Calculated properties

## silicon (100) surface in the 2×1 reconstruction with one hydrogen atom at each end of every dimer, etch step (*Si)2(*SiH)SiF + HF(g) → (*Si)2SiF2 + *SiH2 (HF breaking the Si-Si dimer bond; doped with P; P in place of a subsurface Si, two bonds from the site), simulation cell of 1.18 nm²
r²SCAN+rVV10 results
remark: a state is metallic, and so sensitive to the k-mesh; for very heavy doping, and the dopant's effect is uncertain by about 0.1 eV
zero-point correction to the reaction energy (from the separated reactants to the product): 0.03 eV